Simulation summary

formula & symmetry & functional & result \\
\hline
Pt$_3$GeSe$_4$Te$_4$ & Cm & r²SCAN+rVV10 & near-Fermi-level density of states (DOS, window half-width ≈ 0.4 eV) 0.244 states/eV per atom; G$_{VRH}$ 25.77 GPa; polycrystalline Young's modulus (Hill) 64.16 GPa; highest Γ-point phonon frequency of the simulation cell 204.2 cm^-1; Hill-averaged Poisson ratio 0.245; longitudinal wave velocity of the polycrystalline aggregate 2.974 km s⁻¹ \\
Ti3Fe3Ir3InGa2 & Imm2 & AM05 & near-Fermi-level density of states (DOS, window half-width ≈ 0.4 eV) 0.398 states/eV per atom \\